{"formula": "β-Ga2Se3", "sg": "Cc", "xc": "optB86b-vdW", "calculated smallest direct gap [eV]": 1.045, "observed": "band gap = 1.98 eV (β, 300 K, electrical)"}
{"formula": "magnesium oxide (MgO)", "case": "(001) facet, film thickness 6.4 Å", "xc": "vdW-DF", "calculated smallest direct gap [eV]": 3.569, "observed": "bulk MgO (magnesia, Fm-3m): band gap = 7.8 eV"}
{"formula": "HfTiO4", "sg": "P2/c", "case": "(001) surface, 5.1 Å film", "xc": "PBEsol", "calculated smallest direct gap [eV]": 2.929}
{"formula": "PtS2", "sg": "P-3m1", "case": "sheet, 3 layers", "xc": "HSEsol", "calculated smallest direct gap [eV]": 1.691}